DFT results

* La2MgSnO6 (P21/c), electrons: HSE06+SOC maximum PF/τ at 300 K with a Seebeck coefficient of at least 100 μV/K in magnitude 3.3 ×10¹⁰ W/(m K² s), maximum PF/τ at 600 K with a Seebeck coefficient of at least 100 μV/K in magnitude 8.3 ×10¹⁰ W/(m K² s), maximum PF/τ at 900 K with a Seebeck coefficient of at least 100 μV/K in magnitude 14 ×10¹⁰ W/(m K² s)
* CuBe2GaTe4 (I-42m), electron carriers: HSE06+SOC maximum PF/τ at 300 K with a Seebeck coefficient of at least 100 μV/K in magnitude 2.3 ×10¹⁰ W/(m K² s), maximum PF/τ at 600 K with a Seebeck coefficient of at least 100 μV/K in magnitude 6.2 ×10¹⁰ W/(m K² s), maximum PF/τ at 900 K with a Seebeck coefficient of at least 100 μV/K in magnitude 21 ×10¹⁰ W/(m K² s)